Simulation summary

Compound; Symmetry; Theory; Modulus of elasticity in shear [GPa]; Tensile modulus [GPa]
Os2BaAs2; I4/mmm; DFT (r2SCAN); 38; 101
MgPt2O4(OH)2; P63/m; DFT (r2SCAN); 25; 63
Co3SiN4; Pmn21; DFT (r2SCAN); 61; 164
tricopper arsenide; P63/mmc; r2SCAN+rVV10; 32; 88
In3RhO6; Ia-3; DFT (r2SCAN); 69; 184
ZnCuHf2Ge2; P42/mmc; DFT (r2SCAN); 78; 197
Nb2ZrC3; Immm; DFT (r2SCAN); 202; 489
InLiN; P63/mmc; DFT (r2SCAN); 62; 153